According to r2SCAN meta-GGA, a dilute solid solution of magnesium in YTa2N4 [Cmcm, orthorhombic] has a dilute heat of solution of Mg of -1.56 eV, a solution enthalpy ΔH_sol of Mg at the solid solubility limit of -0.13 eV and a change in supercell volume due to one Mg atom of 0.3 Å3.
At the r2SCAN meta-GGA level, a dilute solid solution of magnesium in FeCo2B [Pnma, orthorhombic] shows a dilute heat of solution of Mg of 0.20 eV, a solution enthalpy ΔH_sol of Mg at the solid solubility limit of 0.28 eV and a change in supercell volume due to one Mg atom of 3.2 Å3.